Computed values

* 2H-molybdenum diselenide, strontium atom occupying a molybdenum lattice site (Sr_Mo): r²SCAN+rVV10 with HSE06 band edges (remark: not converged with the cell's size) transition level above valence band (0/-1) 0.16 eV, transition level below conduction band (0/-1) 1.24 eV, transition level above valence band (-1/-2) 0.95 eV, transition level below conduction band (-1/-2) 0.45 eV
* hexagonal boron nitride, nitrogen-on-boron antisite (N_B), at the measured lattice, charge -1, spin 1/2, about Cs symmetry, nucleus: B with 3 N at 1.43 to 1.44 Å, 2.43 Å from the atom with the most spin, mean of 2 alike: DD-PBE0 on HSE06 geometries (remark: a lower, rearranged state exists) isotropic ¹¹B hyperfine coupling a 15.5 MHz, axial ¹¹B hyperfine coupling b (A∥ = a + 2b) 2.11 MHz, quadrupole coupling eQVzz/h of ¹¹B 3.58 MHz, net spin on the atom (in its Voronoi cell) 0.012 electrons
* Si (Fd-3m) with Zn on 3.12% of the Si sites (1.5×10²¹ cm⁻³), periodic array of neutral dopants, at the undoped r2SCAN lattice, no spin-orbit coupling: TASK on r²SCAN geometries (remark: not checked against measurements) Fermi level below the valence band edge (undoped host with as many holes in rigid bands) 0.673 eV, density of states at the Fermi level (undoped host with as many holes in rigid bands) 7.9e+21 per eV per cm³
* clean Si(001)-(2×1) surface, band of the Ge-Si stretch of SiH3 bonded to Ge (one mode per cell) at the reacting site after the step SiH4(g) → SiH3* + H* (at neighbouring atoms of two dimers in one row (bare Si and bare Ge)), cell covering 2.4 square nanometres: rev-vdW-DF2 (remark: not checked against measurements; the product may have lower forms) infrared intensity (per cell, field normal to the surface) 0.0 km/mol
* Si4O5N2 on Si(001), Si atom (bonded to 1 O at 1.61 Å, 1 H at 1.80 Å and 2 Si at 2.35 to 2.39 Å; 2.0 Å from the defect's centre; 1.0 Å into the Si from the interface) at a regular Si-Si bond with added F (charge +1; 0.9 Å into the Si from the interface) in a stack: HSE06 ΔSCF (remark: atoms' shifts narrowly missed their lab check; one small model of the interface; the frozen core made Si's shifts 12% too large in test molecules) core-level Si 2p binding-energy shift (relative to the same atom without the defect) 1.35 eV
* rhombohedral yttrium oxyfluoride, silver atom occupying an yttrium lattice site (Ag_Y): DD-RSH-CAM zero phonon line (electron capture at charge -1) 5.00 eV, relaxation energy (electron capture at charge -1) 1.43 eV, mean phonon energy (electron capture at charge -1) 58 meV, lower bound on the Huang Rhys factor (electron capture at charge -1) 24.5, classical barrier to nonradiative capture (electron capture at charge -1) 2.24 eV, emission peak if radiative (electron capture at charge -1) 3.57 eV
* surface-hydroxylated m-ZrO2(-111) (4.5 OH_br/nm²), surface Zr atom (bonded to 6 O; 1.9 Å below the adsorbate-free surface's top heavy atom) beside the adsorbed product of the step O-H* + (O)2Zr(NMe2)2* → (O)3Zr(NMe2)* + HNMe2 (earlier: Zr(NMe2)4 binds at O-H and loses NMe2 as HNMe2, then the grafted group loses NMe2 as HNMe2 to another O-H), surface coverage 0.75 nm⁻²: PBEsol ΔSCF on r²SCAN+rVV10 geometries (remark: its lab check passed, but had no case like this; its calibration, in a metal, may not carry over; the product may have lower forms; less sure for a transition metal in a compound) core-level Zr 3d5/2 binding energy (from the vacuum level of the adsorbate-free surface, calibrated to one measured line) 185.73 eV
* 4H-silicon carbide, beryllium atom occupying a silicon lattice site adjacent to a vanadium atom occupying a silicon lattice site, 4H crystal, complex on hexagonal (h) and cubic (k) silicon sites, Q = -2, electron spin 1/2, roughly Cs geometry: PBEsol on HSE06 geometries net spin on all the Be atoms 0.00 electrons, net spin on all the C atoms -0.01 electrons, net spin on all the Si atoms 0.10 electrons, net spin on all the V atoms 0.92 electrons
* magnesium oxide, zirconium atom occupying a magnesium lattice site (Zr_Mg), charge +1, spin 1/2, about D4h symmetry, nucleus: Mg with 6 O at 2.07 to 2.14 Å, 3.02 Å from the atom with the most spin, mean of 4 alike: PBEsol on HSE06 geometries quadrupole coupling eQVzz/h of ²⁵Mg 1.11 MHz, net spin on the atom (in its Voronoi cell) 0.011 electrons
* zinc at the coincidence-lattice interface between Mo(110) and the Si-terminated (111) face of cubic 3C-SiC, solute occupying the most open Mo site, one per 0.84 nm², surface cells matched 6:5, rotated by 19.5°, SiC strained 2.3% and 0.2%: r²SCAN (remark: not checked against measurements; an idealized interface, with no sites tried inside the SiC) segregation energy from a substitutional site in bulk Mo (negative if bound) -0.11 eV
* Ge(100)-(2×1) with each dimer carrying OH on one atom and H on the other, OH always on the same side of the row, reaction O-H* + ZrCp(NMe2)3 → O-Zr(C5H5)(NMe2)2* + HNMe2 (first ligand exchange), cell cross-section 1.28 nm² parallel to the surface: RPBE//r²SCAN+rVV10 (remark: r2SCAN+rVV10 missed its lab check on barriers; no saddle was found; the barrier from the intact adsorbed state is unknown) overall barrier (largest rise from any state to a later one, desorption included) 0.00 eV
* gallium nitride, aluminum-silicon pair (Al_Ga–Si_Ga), charge +1, Cs symmetry, local vibrational mode: the 5th highest of 9 found about its light atoms, shared by the defect's Al and Si, in a phonon gap: r²SCAN (remark: its lab check passed, but had no case like this; further local modes may be missing) isotope shift of the harmonic wavenumber (³⁰Si in place of ²⁸Si at the defect's Si) -3.6 cm-1
* the gas-phase ligand exchange SiH(N(CH3)2)3 + SiH2Cl2 → SiHCl(N(CH3)2)2 + SiH2ClN(CH3)2: PBE0-D3(BJ)//ωB97X-D3(BJ) (remark: not checked against measurements; part of the path wasn't followed, so the barrier may be higher) activation enthalpy at 298 K (from separated reactants, singlet path) 34.5 kJ/mol
* reaction AlH(Cp)* → Al(Cp)* + H* on Al-terminated NiAl(100): RPBE//rev-vdW-DF2 (remark: this method puts whole depositions too far uphill; an adsorbate's ring lies on the surface, and has nearly left its metal) reaction energy (each species adsorbed separately) 0.00 eV
* m-hafnia, magnesium-hydrogen pair (Mg_Hf–H_i), total magnetic moment 0 μB for q = +1 and 1 μB for q = 0: HISS (remark: one charge is never the lowest (negative U); one vibration describes it poorly; the host also self-traps holes; such barriers missed their lab check, and real ones can be far lower) classical capture barrier from the configuration-coordinate curves (hole capture at charge 0) 0.38 eV
* non-crystalline In–Ga–Zn oxide with [In]:[Ga]:[Zn] = 5:1:6, O atom (neighbours Ga at 1.89 Å (which has 4 O), In at 2.16 Å (4 O), In at 2.30 Å (5 O), In at 2.39 Å (5 O); 2.77 Å from the defect) at interstitial H (charge -1; as H on metal; nearest metals Zn at 1.6 Å, In at 2.0 Å, In at 3.3 Å, In at 3.3 Å and Zn at 3.4 Å): HSE06 on r²SCAN geometries (remark: such values missed their lab check; a learned potential made the glass; usually not the lowest form at this charge) quadrupole coupling C_Q of ¹⁷O -3.84 MHz, field-gradient asymmetry η 0.78